Within r2SCAN meta-GGA, Sc3ZrO (P4/mmm) is found to have a density ρ of 4.26 g/cm^3, an energy above the convex hull of competing phases of 110 meV/atom, an atomization energy per atom of 5.30 eV atom⁻¹ and a density of states at the Fermi energy of 1.02 per eV per atom.